ordered Ga0.75Al0.25Sb (space group R3m), applied [0001]–[1-100] shear of +1.12% / DFT (PBE) / energy relative to the unstrained structure 0.288 meV atom⁻¹ / shearing stress (τ) 0.281 GPa